Computed values

compound  functional  remark  result
CH2CCHC(ads) → CHCCHC(ads) + H(ads) on Al-terminated θ-phase CuAl2(001)  harmonic transition-state theory on optB88-vdW//rev-vdW-DF2  the same calculation in rev-vdW-DF2 missed its lab check on barriers; the surface itself rearranges  base-10 logarithm of the forward reaction rate constant in s⁻¹ at 200 °C 1.3; base-10 logarithm of the forward reaction rate constant in s⁻¹ at 300 °C 3.4; base-10 logarithm of the forward reaction rate constant in s⁻¹ at 400 °C 4.9; common logarithm of the rate constant of the back reaction in s⁻¹ per site, at 300 °C and unit coverages 8.6
the reaction CH3C(CH)CH3* → CH3C(C)CH3* + H* on Ir(111)  harmonic transition-state theory on rev-vdW-DF2  this method missed its lab check on barriers  base-10 logarithm of the forward reaction rate constant in s⁻¹ at 200 °C 13.0; base-10 logarithm of the forward reaction rate constant in s⁻¹ at 300 °C 13.1; base-10 logarithm of the forward reaction rate constant in s⁻¹ at 400 °C 13.1; common logarithm of the rate constant of the back reaction in s⁻¹ per site, at 300 °C and unit coverages 6.6
CHCHCHCHCHC* → CHCHCHCHC* + CH* on the Al-terminated γ-TiAl (110) surface  harmonic transition-state theory on optB88-vdW//rev-vdW-DF2  the same calculation in rev-vdW-DF2 missed its lab check on barriers  base-10 logarithm of the forward reaction rate constant in s⁻¹ at 200 °C 6.8; base-10 logarithm of the forward reaction rate constant in s⁻¹ at 300 °C 7.9; base-10 logarithm of the forward reaction rate constant in s⁻¹ at 400 °C 8.7; common logarithm of the rate constant of the back reaction in s⁻¹ per site, at 300 °C and unit coverages -0.5
reaction CH3NCH2* → CH3NCH* + H* on Si-terminated ZrSi2(021) (axes c < a < b)  harmonic transition-state theory on optB88-vdW//rev-vdW-DF2  the same calculation in rev-vdW-DF2 missed its lab check on barriers  base-10 logarithm of the forward reaction rate constant in s⁻¹ at 200 °C 6.2; base-10 logarithm of the forward reaction rate constant in s⁻¹ at 300 °C 7.5; base-10 logarithm of the forward reaction rate constant in s⁻¹ at 400 °C 8.4; common logarithm of the rate constant of the back reaction in s⁻¹ per site, at 300 °C and unit coverages 3.0; log10 of the probability of reaction per surface impingement from the gas at 300 °C 0.0